Computed values

- ordered Mg$_{0.125}$Zn$_{0.875}$Se (No. 216), $\mathrm{Cr_{Mg}}$, ordered compound, μ$_{i}$ set to the pure elements: r2SCAN with HSE06 band edges (remark: not checked against measurements) defect formation energy E^f for a mid-gap Fermi level 2.25 eV, q minimizing the formation energy E$_{f}$(q) at E$_{F}$ = E$_{g}$/2 above the VBM 0.00 e
- monoclinic ZrO2 (P21/c), Pd on Zr's site, net spin 1 μB at charge +1 and 0 μB at charge 0: HISS (remark: the same atoms are lower as another defect; the host also self-traps holes; such barriers missed their lab check, and real ones can be far lower) classical thermal barrier for hole capture from the 1D configuration-coordinate model, starting charge state 0 0.00 eV, activation barrier for capture of a hole at charge 0, Marcus model 0.00 eV
- O-doped SiGe (F-43m, 6.25% of Si sites substituted, 1.5×10²¹ cm⁻³), ordered alloy, periodic array of neutral dopants, at the undoped r2SCAN lattice, site symmetry mm2, no spin-orbit coupling: HSE06 on r2SCAN geometries (remark: not checked against measurements; the host is distorted throughout the cell; another form is close in energy, and other methods may prefer it) conduction valley offset ΔE$_{L}$ from the band edge (undoped host) 0.426 eV
- bare Ru(0001), band of the umbrella of CH3 bonded to N (mixed with the antisymmetric deformation of CH3 bonded to N; 10 modes per cell) at the reacting site after the step Ta(NMe2)5 → Ta(NMe2)4* + NMe2*, 1.0 nm² cell: r2SCAN+rVV10 (remark: such values missed their lab check in r2SCAN+rVV10; the product may have lower forms) harmonic wavenumber of the lowest mode in the band 1393 cm-1, harmonic wave number of the uppermost mode in the band 1452 cm-1
- fluorinated bixbyite Y2O3(111), with 3.1 bridging F per nm², surface O atom (bonded to H and 3 Y; 0.5 Å below the adsorbate-free surface's top heavy atom) beside reacted acetic acid (split into C2H3O2 (on Y) and H (on O)), coverage 0.52 per nm²: PBEsol ΔSCF on r2SCAN+rVV10 geometries (remark: its lab check passed, but had no case like this; other products may be lower) O 1s core ionization energy (relative to the vacuum level of the surface with no adsorbate, calibrated using one experimental peak) 536.70 eV, ΔBE(O 1s) vs. the substrate peak 2.48 eV
- amorphous In-Ga-Zn-O (In:Ga:Zn = 5:1:6), O atom (neighbours In at 2.16 Å (which has 5 O), In at 2.19 Å (6 O), In at 2.25 Å (6 O), In at 2.26 Å (6 O)), defect-free, melt-quenched sample 6, broadened by 1 eV, energy scale aligned to the experimental peak of ZnO: r2SCAN with half a core hole (remark: such values missed their lab check; a learned potential made the glass) O K-edge onset energy (σ = 0.25 Mb) 531.72 eV, O K-edge XAS centroid (528–548 eV) 537.99 eV, O K-edge XAS peak position (1st of 2 peaks) 534.1 eV, O K-edge XAS peak position (peak 2 of 2) 537.0 eV
- BP (F-43m) with C on 6.25% of the P sites (2.7×10²¹ cm⁻³), periodic array of neutral dopants, at the undoped r2SCAN lattice, no spin-orbit coupling: LAK on r2SCAN geometries (remark: the same calculation in HSE06 missed its lab check) theoretical band gap change of the undoped host at the same hole concentration in a jellium background 0.041 eV, hole optical mass in the jellium-doped pure host at equal carrier density 0.450 m_e, unscreened plasma frequency ħω_p (undoped host, same hole density, compensating jellium) 2.86 eV
- c-silicon, $\mathrm{Ga_{Si}}$–$\mathrm{Au_{Si}}$ center, charge +1, spin 1/2, about Cs symmetry, nucleus: Si with 3 Si at 2.33 to 2.37 Å and 1 Au at 2.44 Å, 4.09 Å from the atom with the most spin, mean of 2 alike: DD-PBE0 on HSE06 geometries ∫(ρ↑ − ρ↓) dV over the atom's Voronoi cell 0.068 electrons
- α-quartz SiO2 (P3221), Ga on Si's site next to Mg on Si's site, charge 0, spin 1/2, about C1 symmetry, nucleus: Si with 4 O at 1.58 to 1.72 Å, 2.42 Å from the atom with the most spin: DD-PBE0 on HSE06 geometries ∫(ρ↑ − ρ↓) dV over the atom's Voronoi cell 0.001 electrons
- amorphous HfO$_{2}$ sandwiched between Ti$_{3}$AlC(001) electrodes, interstitial O (4.0 Å into the electrode from the electrode's outer plane; nearest its centre are O at 0.0 Å, Al at 1.8 Å and Ti at 2.0 Å) in a stack: PBEsol on r2SCAN geometries (remark: atoms' shifts narrowly missed their lab check; one small model of the interface; the stack's own moments are left out) mean defect-induced chemical shift of the titanium 2p binding energy (initial state, 2 atoms at 3.6 Å from the defect centre) -0.04 eV, mean defect-induced chemical shift of the titanium 2p binding energy (initial state, 2 atoms at 3.8 Å from the defect centre) 0.01 eV
- gas-phase ligand exchange between InCl$_{3}$ and In(CH$_{3}$)$_{3}$ to form In(CH$_{3}$)Cl$_{2}$ and In(CH$_{3}$)$_{2}$Cl: collision theory for hard spheres 5 Å across (remark: not checked against measurements; no saddle was found, and the real rate may be far lower; the pair may be trapped as a complex) upper-bound log₁₀[k$_{∞}$(100 °C)/(cm³ molec⁻¹ s⁻¹)] -9.6, upper-bound log₁₀[k$_{∞}$(200 °C)/(cm³ molec⁻¹ s⁻¹)] -9.6, upper-bound log₁₀[k$_{∞}$(300 °C)/(cm³ molec⁻¹ s⁻¹)] -9.5, upper-bound log₁₀[k$_{∞}$(400 °C)/(cm³ molec⁻¹ s⁻¹)] -9.5
- AlN(10-10), with one F on each top Al and one H on each top N, Cl atom (bonded to Mo; accepting 2 H bonds from N; one of 2 alike) of intact adsorbed MoO2Cl2, areal coverage of 1.08 per square nanometer: HSE06 ΔSCF on r2SCAN+rVV10 geometries (remark: not checked against measurements) Cl 2p3/2 binding energy shift relative to Cl bonded to Mo in gas-phase MoO$_{2}$Cl$_{2}$ -1.81 eV
- diffusion of the pair of substitutional Zr and a vacancy on Ru sites in bulk CsCl-type RuAl: PBEsol (remark: not checked against measurements) barrier to migration 2.54 eV
- the reaction Ni(CO)* → Ni* + CO* on Al/Ni-terminated NiAl(110) precovered with 4.3 Al(CH3) per nm², 0.94 nm² cell: rev-vdW-DF2 (remark: this method puts whole depositions too far uphill) Δ$_{r}$E for separately adsorbed species 0.62 eV
- dangling bond on an As atom bonded to two Ga and one As, near the interface of Al$_{2}$O$_{3}$ deposited on the As-terminated GaAs(001) surface, 1.2 Å into the GaAs from interface 1, the upper As-terminated (001) face of GaAs against Al2O3, total charge 0, reaction: As• + H2O → As-OH + H: r²SCAN (remark: one path at one site in one model; the released atom ends up bonded, not free; only H's modes are counted; not checked against measurements) ZPE(TS) − ZPE(initial state), H isotope -0.197 eV, zero-point energy correction to the forward activation energy, with deuterium -0.139 eV, ΔE$_{ZPE}$,rev (H) -0.073 eV, zero-point correction to the reverse barrier with deuterium -0.051 eV, ZPE correction to the reaction energy (H) -0.125 eV, zero-point vibrational energy (ZPVE) correction to the energy of reaction, deuterium case -0.088 eV
- α-gallium nitride, $\mathrm{Fe_{Ga}}$–$\mathrm{B_{Ga}}$ center, charge +1, spin 3, about C1 symmetry, nucleus: N with 3 Ga at 1.93 Å, 3.83 Å from the atom with the most spin: HSE06 (remark: a state with opposed spins is lower; not HSE06's ground state) isotropic hyperfine parameter A$_{iso}$ of ¹⁴N 5.26 MHz, nitrogen-14 anisotropic hyperfine parameter (A∥ − a)/2 6.28 MHz, quadrupolar coupling constant C$_{Q}$ for nitrogen-14 4.55 MHz, electric field gradient asymmetry parameter 0.01, ∫(ρ↑ − ρ↓) dV over the atom's Voronoi cell 0.822 electrons, s contribution to the site's PAW-sphere spin magnetisation 0.022 electrons